r²SCAN+D3(BJ) run on 3R-NbS2 in R3m, +0.5% biaxial strain in the (0001) plane finished: D(E) averaged from about 0.2 eV below to about 0.2 eV above EF = 0.947 states/eV per atom, average Fermi velocity = 2.130 10⁵ m/s, elastic strain energy = 0.824 meV/atom, average in-plane stress (tensile positive) = 1.259 GPa
HSE12s run on Heusler ScCu2In in Fm-3m finished: D(E) averaged from about 0.2 eV below to about 0.2 eV above EF = 0.287 states/eV per atom, average Fermi velocity = 7.370 10⁵ m/s